First-principles data

Crystal & Space group & Functional & Result \\
\hline
La2Ni3Ga5 & Ibam & r2SCAN meta-GGA & electron occupation of the 5d subshell per lanthanum atom 2.3; centroid of the occupied La 5d PDOS (EF = 0) -2.53 eV; electron occupation of the 4f subshell per lanthanum atom 0.2; centroid of the occupied La 4f PDOS (EF = 0) -1.62 eV; electron occupation of the 3d subshell per nickel atom 8.8; centroid of the occupied Ni 3d PDOS (EF = 0) -1.84 eV \\
La3RhGa3Ge2 & P-62m, no. 189 & r2SCAN meta-GGA & electron occupation of the 4s subshell per gallium atom 1.1; centroid of the occupied Ga 4s PDOS (EF = 0) -6.41 eV; electron occupation of the 4p subshell per gallium atom 2.0; centroid of the occupied Ga 4p PDOS (EF = 0) -2.95 eV; electron occupation of the 4s subshell per germanium atom 1.3; centroid of the occupied Ge 4s PDOS (EF = 0) -8.30 eV \\
NaBaNbSe4 & P2_1/m, no. 11 & r²SCAN+rVV10 & electron occupation of the 5p subshell per barium atom 6.0; mean energy of the filled barium 5p states measured from the valence band edge -12.57 eV; electron occupation of the 4d subshell per niobium atom 4.0; electron occupation of the 4p subshell per selenium atom 4.8; mean energy of the filled selenium 4p states measured from the valence band edge -1.77 eV \\
NpFeC2 & Amm2, no. 38 & r2SCAN meta-GGA & electron occupation of the 2p subshell per carbon atom 3.1; centroid of the occupied C 2p PDOS (EF = 0) -5.01 eV \\